Simulation summary

When the reaction MoF6 → MoF5* + F* on amorphous Al$_2$O$_3$ with a surface F density of 7.2 nm⁻² (1.11 nm² cell) is calculated with rev-vdW-DF2//r2SCAN+rVV10 (remark: r2SCAN+rVV10 missed its lab check on barriers; one patch of a glass that a learned potential made; the slab has a lower form), the transition-state energy (relative to the separated reactants) is -1.61 eV. We ran LAK + Landauer transport on the Σ37 (743)[-111] symmetric tilt grain boundary in fcc Al (remark: the same calculation in r2SCAN missed its lab check) and found that its specific resistance is 0.362 fΩ m², its mean electron reflection probability is 33.4 % and its Landauer conductance per area is 0.9218 ×10¹⁵ S/m². When monoclinic P21/c Hf$_{0.5}$Zr$_{0.5}$O$_2$ with 12.5% cation-site B doping and 3.12% of O sites vacant for charge compensation (stress-free, one quasi-random Hf14Zr14B4O62 cell) is calculated with r2SCAN+rVV10, the effective coordination number of O is 2.9 and the mean bond length of O is 1.977 Å. We ran ωB97M-V/SMD//B3LYP-D4 on GeH$_2$(OH)-SiH$_3$ (solvent: water) (before any attack on the bond shown by the dash) and found that its Ge-Si Wiberg bond order (bond to the leaving group) is 0.98, its intrinsic atomic orbital charge on the central Ge is 0.67 e, its intrinsic atomic orbital charge on the leaving Si is 0.43 e, its HOMO energy is -10.157 eV and its LUMO energy (may be a diffuse state) is 1.017 eV. When the reaction FeBr(CO)$_2$(g) + e⁻ → FeBr(CO)⁺(g) + CO(g) + 2e⁻ is calculated with CCSD(T)//ωB97X-D3(BJ) (remark: not checked against measurements; a ground state's spin is unsure), the thermochemical threshold energy at 0 K is 8.83 eV. We ran a collision-limit estimate on CCSD(T)//PBE0-D3(BJ) on the gas-phase reaction AgCl(py) → AgCl + pyridine (py: pyridine) (remark: not checked against measurements) and found that its log10 of an upper bound on the high-pressure rate constant in s⁻¹ (200 °C) is 2.1, its log10 of an upper bound on the high-pressure rate constant in s⁻¹ (300 °C) is 4.9 and its log10 of an upper bound on the high-pressure rate constant in s⁻¹ (400 °C) is 6.8. We ran PBE0-D3(BJ) on r2SCAN+rVV10 geometries on the reaction Ga-O + HF → Ga-F + H-O of one molecule with one Ga-O bond in InGaZnO$_4$ in the amorphous state (at one 1.84 Å bond picked as typical, with the attacked Ga bonded to 4 O, and the leaving O to 2 Ga and 2 In at angles of 104°, 121° and 135° to the bond) (remark: the same calculation in r2SCAN+rVV10 missed its lab check on reaction energies; a learned potential made the glass; other bonds change too; the search is unsure in glasses with a metal; the molecule falls apart with no barrier; the attacked bond doesn't fully break) and found that its reaction energy (from the free gas and the empty glass, negative if favourable) is -0.33 eV. We ran r2SCAN+rVV10 on CO on Ge(100)-(2×1) with each dimer atom capped by a single H (coverage 0.78 per nm², intact) (remark: not checked against measurements) and found that its adsorption energy (negative if bound) is -0.17 eV. When the reaction NH* → H* + N* on Rh(111) precovered with 7.9 NH per nm² (1.01 nm² cell) is calculated with harmonic transition-state theory on RPBE//rev-vdW-DF2 (remark: the layer rearranges into a higher form than its reference, and a lower one may exist), the log10 of the forward rate constant in s⁻¹ (200 °C) is 2.3, the log10 of the forward rate constant in s⁻¹ (300 °C) is 4.3, the log10 of the forward rate constant in s⁻¹ (400 °C) is 5.7 and the log10 of the backward rate constant in s⁻¹ (300 °C, per site at unit coverages) is 6.3. We ran LDA on Sc-substituted wurtzite AlN (16.7% of all cation sites) with substitution limited to every second c-plane cation layer (stress-free, Al40Sc8N48 cell, lowest unconstrained path found for polarization reversal in 48 formula units) (remark: not checked against measurements) and found that its switching barrier is 82.0 meV per formula unit. We ran RPBE//rev-vdW-DF2 on *HN(CH$_3$)$_2$ → *CH$_3$NHCH$_2$ + *H on the Al/Co-terminated CoAl(110) facet (remark: not checked against measurements) and found that its reaction energy (each species adsorbed separately) is -0.14 eV. When the reaction AlCl* → Al* + Cl* on Al/Sc-terminated Al3Sc(111) is calculated with RPBE//rev-vdW-DF2 (remark: this method puts whole depositions too far uphill), the reaction energy (each species adsorbed separately) is 0.24 eV. When single W atom on freestanding pristine monolayer 1H-WS$_2$ is calculated with RPBE on r2SCAN+rVV10 geometries (remark: the same calculation in r2SCAN+rVV10 missed its lab check), the energy relative to the free atom (at the transition state for passing through) is 1.49 eV. We ran r2SCAN+rVV10 on InCl$_3$/a-HfO$_2$ with 6.7 surface OH groups per nm² (coverage 0.84 per nm², intact) (remark: one small patch, and a learned potential made the glass) and found that its deformation energy of the surface is 1.87 eV, its deformation energy of the adsorbate is 1.50 eV, its interaction energy of the deformed adsorbate and surface is -5.81 eV, its nonlocal dispersion term of the adsorption energy is -0.50 eV, its zero-point energy change on adsorption is 0.04 eV and its highest harmonic wavenumber of the adsorbate is 316 cm-1. When the +2 charge state of a peroxide created by self-trapping of holes in a-Ga-Zn-O (Ga-to-Zn ratio of 5 to 1) (on atoms within a few Å of an O site at the top of the valence band, originally bonded to Ga at 1.75 Å, Ga at 1.79 Å, Fermi level at the conduction band minimum, against the perfect film) is calculated with HISS (remark: a learned potential made the glass; not checked against measurements, and a related check on crystals missed; one site in one model), the formation energy (charge +2) is 6.01 eV. We ran LDA on a bilayer of α-In2Se3 (fourfold side up) on α-In2Se3 (fourfold side down) midway between AbBcA BaCcB and AbBcA CbAaC stacking (at +1% biaxial strain, sites lettered from the bottom, anions in capitals) (remark: not checked against measurements) and found that its energy relative to AbBcA BaCcB stacking is 27.11 meV per unit cell and its interlayer spacing between the facing atomic planes is 2.909 Å.